Within GGA-PBEsol, tetragonal Nb<sub>3</sub>Cr<sub>5</sub>C<sub>4</sub> (niobium chromium carbide) (space group P4mm) (spin-polarized, FM) is found to have a near-Fermi-level density of states (DOS, window half-width ≈ 0.4 eV) of 0.604 states/eV per atom, a degree of spin polarisation around E<sub>F</sub> of 17.53 % and a largest single-site spin moment (m<sub>max</sub>) of 1.711 μB.

Within HSE06 hybrid DFT, GdSn3 (space group P4/mmm) (-0.5% uniaxial strain along [110]) is found to have a near-Fermi-level density of states (DOS, window half-width ≈ 0.4 eV) of 0.408 states/eV per atom and a largest single-site spin moment (m<sub>max</sub>) of 7.192 μB.

hexagonal intermetallic Y<sub>2</sub>HfTiZn<sub>12</sub> (space group P-6m2) was studied in r2SCAN meta-GGA, where its near-Fermi-level density of states (DOS, window half-width ≈ 0.4 eV) equals 0.437 states/eV per atom.

monoclinic intermetallic Ti<sub>8</sub>MnWCo<sub>2</sub> (space group C2/m) was studied in HISS+SOC, where its near-Fermi-level density of states (DOS, window half-width ≈ 0.4 eV) equals 0.769 states/eV per atom.

Within r2SCAN meta-GGA, cubic CFe<sub>7</sub>InN (space group F-43m) is found to have a near-Fermi-level density of states (DOS, window half-width ≈ 0.4 eV) of 0.707 states/eV per atom, a degree of spin polarisation around E<sub>F</sub> of -56.77 % and a largest single-site spin moment (m<sub>max</sub>) of 3.155 μB.

Ni5AuIn9 (space group P31m) was studied in r2SCAN meta-GGA, where its near-Fermi-level density of states (DOS, window half-width ≈ 0.4 eV) equals 0.285 states/eV per atom.

Mg5Ag6Cd (space group Immm) was studied in GGA-PBEsol, where its near-Fermi-level density of states (DOS, window half-width ≈ 0.4 eV) equals 0.271 states/eV per atom, its polycrystalline shear modulus in the Voigt-Reuss-Hill approximation equals 33.85 GPa, its aggregate Young's modulus Y (VRH) equals 88.56 GPa, its Voigt-Reuss-Hill Poisson ratio ν<sub>VRH</sub> equals 0.308, its aggregate compressional wave velocity V<sub>P</sub> equals 4.211 km s⁻¹ and its transverse acoustic velocity v<sub>T</sub> in polycrystalline form equals 2.218 km s⁻¹.

Within DFT-LDA, C2Cl4N3Bi (space group Cmcm) is found to have a near-Fermi-level density of states (DOS, window half-width ≈ 0.4 eV) of 0.496 states/eV per atom.

orthorhombic GaHf<sub>3</sub>MnSb<sub>2</sub>Zr<sub>2</sub> (space group Amm2) (non-spin-polarized) was studied in GGA-PBEsol, where its near-Fermi-level density of states (DOS, window half-width ≈ 0.4 eV) equals 0.947 states/eV per atom and its energy relative to the FM-initialized state equals 856.6 meV per Mn atom.

monoclinic As<sub>3</sub>P<sub>2</sub>SbSc<sub>3</sub>Ti<sub>3</sub> (space group Cm) (in the Y<sub>3</sub>Sc<sub>3</sub>P<sub>2</sub>As<sub>3</sub>Sb lattice) was studied in GGA-PBEsol, where its near-Fermi-level density of states (DOS, window half-width ≈ 0.4 eV) equals 0.584 states/eV per atom.

Within GGA-PBEsol, monoclinic intermetallic ZnAuAg<sub>3</sub> (space group Cm) (Cm-type order, 100% pairs of dissimilar atoms) is found to have a near-Fermi-level density of states (DOS, window half-width ≈ 0.4 eV) of 0.267 states/eV per atom.

HfTiCr4 (space group Pmma) was studied in vdW-DF-cx, where its near-Fermi-level density of states (DOS, window half-width ≈ 0.4 eV) equals 0.733 states/eV per atom.

cubic intermetallic PuTl<sub>3</sub> (space group Pm-3m) was studied in GGA-PBEsol, where its near-Fermi-level density of states (DOS, window half-width ≈ 0.4 eV) equals 1.774 states/eV per atom, its polycrystalline shear modulus in the Voigt-Reuss-Hill approximation equals 28.25 GPa, its aggregate Young's modulus Y (VRH) equals 72.75 GPa, its highest Gamma-point phonon wavenumber of the calculated cell equals 107.2 cm⁻¹, its Voigt-Reuss-Hill Poisson ratio ν<sub>VRH</sub> equals 0.287 and its aggregate compressional wave velocity V<sub>P</sub> equals 2.616 km s⁻¹.

Y5Ge2O12 (space group C2/m) (-3.6% uniaxial strain along [100], other dimensions held) was studied in r2SCAN meta-GGA, where its near-Fermi-level density of states (DOS, window half-width ≈ 0.4 eV) equals 0.659 states/eV per atom, its elastic strain energy equals 16.81 meV atom⁻¹ and its σ<sub>uniaxial</sub> (tensile > 0) equals -11.62 GPa.

Au2CuAlTe4 (space group Fmm2) was studied in MS-B86bl, where its near-Fermi-level density of states (DOS, window half-width ≈ 0.4 eV) equals 0.490 states/eV per atom.

Sn8GePb7 (space group P-4) (at 1 GPa) was studied in r2SCAN meta-GGA, where its near-Fermi-level density of states (DOS, window half-width ≈ 0.4 eV) equals 0.155 states/eV per atom.

Within PBEsol+SOC, Y5Zn3 (space group P63/mcm) is found to have a near-Fermi-level density of states (DOS, window half-width ≈ 0.4 eV) of 1.437 states/eV per atom.

monoclinic Ge<sub>12</sub>Pb<sub>3</sub>Sn (space group Pm) was studied in vdW-DF-cx, where its near-Fermi-level density of states (DOS, window half-width ≈ 0.4 eV) equals 0.120 states/eV per atom.

triclinic Os<sub>9</sub>O<sub>10</sub> (osmium oxide) (space group P-1) was studied in MS0, where its near-Fermi-level density of states (DOS, window half-width ≈ 0.4 eV) equals 0.593 states/eV per atom.

Within GGA-PBEsol, trigonal C<sub>8</sub>Nb<sub>3</sub>Si<sub>5</sub> (space group P3m1) (+1.2% uniaxial deformation along [1-100]) is found to have a near-Fermi-level density of states (DOS, window half-width ≈ 0.4 eV) of 0.346 states/eV per atom, an elastic strain energy of 1.610 meV atom⁻¹ and a σ<sub>uniaxial</sub> (tensile > 0) of 4.049 GPa.

Within PBEsol+SOC, CoCu3 (space group Cmcm) (spins up-up-down-down) is found to have a near-Fermi-level density of states (DOS, window half-width ≈ 0.4 eV) of 0.930 states/eV per atom, a largest single-site spin moment (m<sub>max</sub>) of 1.279 μB, a maximum absolute site-resolved orbital moment m<sub>orb</sub> of 0.098 μB and an energy referenced to the solution from a parallel initial spin alignment of 117.1 meV per Co atom.

orthorhombic intermetallic FeCoPt (space group Pnma) was studied in LDA (VWN), where its near-Fermi-level density of states (DOS, window half-width ≈ 0.4 eV) equals 1.316 states/eV per atom, its degree of spin polarisation around E<sub>F</sub> equals -19.36 % and its largest single-site spin moment (m<sub>max</sub>) equals 2.608 μB.

Within GAM, Hf2Ta3Si4 (space group P21/c) is found to have a near-Fermi-level density of states (DOS, window half-width ≈ 0.4 eV) of 0.344 states/eV per atom.

Within r2SCAN meta-GGA, cubic FeNbF<sub>6</sub> (iron niobium fluoride) (space group Fm-3m) (AFM, alternating (311) planes) is found to have a near-Fermi-level density of states (DOS, window half-width ≈ 0.4 eV) of 0.796 states/eV per atom and a largest single-site spin moment (m<sub>max</sub>) of 3.632 μB.

Within SCAN, trigonal Mo<sub>3</sub>NbSe<sub>5</sub>Te<sub>3</sub> (space group P3m1) is found to have a near-Fermi-level density of states (DOS, window half-width ≈ 0.4 eV) of 0.176 states/eV per atom, a degree of spin polarisation around E<sub>F</sub> of -7.50 % and a largest single-site spin moment (m<sub>max</sub>) of 0.640 μB.

hexagonal Mn<sub>3</sub>Se<sub>4</sub> (manganese selenide) (space group P6<sub>3</sub>/m) (spin-polarized, FM) was studied in GGA-PBEsol, where its near-Fermi-level density of states (DOS, window half-width ≈ 0.4 eV) equals 0.716 states/eV per atom, its degree of spin polarisation around E<sub>F</sub> equals -10.15 % and its largest single-site spin moment (m<sub>max</sub>) equals 2.814 μB.

Within WC, orthorhombic Ag<sub>3</sub>BiSe<sub>4</sub> (silver bismuth selenide) (space group Pmm2) is found to have a near-Fermi-level density of states (DOS, window half-width ≈ 0.4 eV) of 0.676 states/eV per atom.

orthorhombic intermetallic Pt<sub>3</sub>Ni<sub>2</sub>CuAl<sub>6</sub> (space group Cmmm) was studied in r2SCAN meta-GGA, where its near-Fermi-level density of states (DOS, window half-width ≈ 0.4 eV) equals 0.334 states/eV per atom.

monoclinic CN<sub>4</sub>OZr<sub>6</sub> (space group C2) ((001) biaxial strain, ε<sub>∥</sub> = +3%, ε<sub>⊥</sub> = 0) was studied in GGA-PBEsol, where its near-Fermi-level density of states (DOS, window half-width ≈ 0.4 eV) equals 0.322 states/eV per atom, its elastic strain energy equals 36.29 meV atom⁻¹ and its average of the two in-plane principal stresses (tension taken as positive) equals 15.14 GPa.

trigonal SeTeV<sub>6</sub> (space group P3) (under 12 GPa) was studied in r2SCAN meta-GGA, where its near-Fermi-level density of states (DOS, window half-width ≈ 0.4 eV) equals 0.545 states/eV per atom.

TaRh2 (space group Pnma) was studied in OFR2, where its near-Fermi-level density of states (DOS, window half-width ≈ 0.4 eV) equals 0.608 states/eV per atom.

orthorhombic Y<sub>2</sub>NiPdAs<sub>2</sub> (yttrium nickel palladium arsenide) (space group Pmc2<sub>1</sub>) (uniaxially strained by +1.6% along [010], zero transverse strain) was studied in r2SCAN meta-GGA, where its near-Fermi-level density of states (DOS, window half-width ≈ 0.4 eV) equals 0.356 states/eV per atom, its elastic strain energy equals 2.840 meV atom⁻¹ and its σ<sub>uniaxial</sub> (tensile > 0) equals 3.060 GPa.